| Compound | Symmetry | Functional | Bulk modulus B [GPa] | measured |
|---|---|---|---|---|
| Li<sub>2</sub>CrNbV<sub>2</sub>O<sub>8</sub> | C2/c | r2SCAN+U | 124 | - |
| Ge<sub>2</sub>TcO<sub>6</sub> | P1 | r²SCAN | 242 | - |
| Sc<sub>2</sub>SeS<sub>2</sub> | C2/c | r2SCAN+rVV10 | 84 | - |
| zinc blende lithium iodide | - | r²SCAN | 16 | LiI (Fm-3m): bulk modulus = 17.3 GPa (ultrasonic) |
| TiCrSn<sub>4</sub> | P6<sub>2</sub>22 | r²SCAN | 69 | - |
| Nb<sub>4</sub>C<sub>3</sub>N | R-3m | r²SCAN | 313 | - |
| MgIr<sub>2</sub>Zn<sub>5</sub> | I4mm | r²SCAN | 151 | - |
| TiNb<sub>3</sub>O<sub>6</sub> | R-3 | r2SCAN+U+rVV10 | 167 | - |